reaction Ru(CH2CHCH2)2(cod)* → Ru(CH2CHCH2)(CH2CCH2)(cod)* + H* on Ru(0001) precovered with 7.5 O per nm², 1.59 nm² cell, cod: 1,5-cyclooctadiene by harmonic transition-state theory on r2SCAN+rVV10//rev-vdW-DF2 (remark: the same calculation in rev-vdW-DF2 missed its lab check on clean surfaces' barriers; may be too fast, as any rise to the separated fragments isn't counted) -> decadic logarithm of the forward rate coefficient in s⁻¹ at 200 °C 3.2, decadic logarithm of the forward rate coefficient in s⁻¹ at 300 °C 4.9, decadic logarithm of the forward rate coefficient in s⁻¹ at 400 °C 6.0
exchange reaction TiF$_{4}$(g) + In(CH$_{3}$)$_{3}$(g) → Ti(CH$_{3}$)F$_{3}$(g) + In(CH$_{3}$)$_{2}$F(g) by r2SCAN-D4//ωB97X-D3(BJ) (remark: not checked against measurements; the saddle lies below the separated products; a lower saddle may exist) -> singlet TS enthalpy relative to isolated reactants (T = 298 K) -8.9 kJ mol⁻¹
second transition state in the aqueous cleavage of the Ge-O bond of Ge(GeH3)2(OH)-OGeH3 (a cluster model of germanium's native oxide) by OH⁻, 3 further explicit waters, etchant at 1 mol/L, associative path; at this point: Ge-O breaks by B3LYP-D4/C-PCM -> Ge-O bond distance (bond to the leaving group) 2.879 Å, imaginary frequency (absolute value) 64 cm^-1
a-WO$_{3}$, reaction W-O + HBr → W-Br + H-O of one molecule with one W-O bond, in the product for a single 1.76 Å bond picked because its product lies low, with 5 O on the attacked W and 2 W on the leaving O at 126° to the bond by r2SCAN+rVV10 (remark: a learned potential made the glass; its cells are open ones, with large voids; the molecule splits at another bond first) -> q$_{Bader}$(attacked W) 2.90 e, net Bader charge on the departing O -1.32 e, Bader charge of the bromine from the molecule -0.43 e, net atomic charge of the transferred H from Bader analysis 0.64 e
amorphous In-Ga-Zn oxide (In:Ga:Zn = 1:3:2), O atom (bonded to 2 Ga and 1 Zn at 1.84 to 2.10 Å), defect-free, quenched sample 8 by r2SCAN meta-GGA (remark: such values missed their lab check; a learned potential made the glass) -> ¹⁷O C_Q 3.40 MHz, EFG asymmetry parameter η 0.49
added nitrogen atom in amorphous W$_{36}$Si$_{14}$N$_{50}$, in one cell, at the highest saddle of the easiest endless path, with nearby atoms W 1.86, W 1.99, W 2.10, W 2.23 Å away, without zero-point energy by PBEsol on rescaled r2SCAN geometries (remark: not checked against measurements; one hop may have a higher saddle; exchange with the host's own atoms wasn't searched, and may be easier; for H in metallic glasses such barriers are mostly above the measured ones; a learned potential made the glass) -> activation energy of permeability (per atom, from N$_{2}$ gas) 1.32 eV, activation barrier for diffusion 2.70 eV
TiSi$_{2}$ in Cmcm, orthorhombic, In dopant on a Ti site by PBEsol on r2SCAN geometries (remark: not checked against measurements) -> solution energy of In relative to bulk In and bulk Ti 5.74 eV
H_i near a-SiO$_{2}$ on β-Ga$_{2}$O$_{3}$($\bar{2}$01), 5.2 Å into the β-Ga2O3 from interface 2, bonded to 1 O at charge +1, bonded to 2 Ga at charge -1, Fermi level at the VBM of β-Ga2O3, against H2 molecules by r2SCAN meta-GGA (remark: one site in one model; its depth differs with its charge; not checked against measurements) -> defect formation energy in charge state +1 -1.92 eV